Computed values

SrNi2Ge (P63/mmc) by DFT (r2SCAN) → occupation n_3d per Ni atom 9.0, nickel 3d band centre (filled states only, Fermi level at zero) -1.86 eV, occupation n_4s per Ge atom 1.5, germanium 4s band centre (filled states only, Fermi level at zero) -9.42 eV, occupation n_4p per Ge atom 3.6, germanium 4p band centre (filled states only, Fermi level at zero) -3.45 eV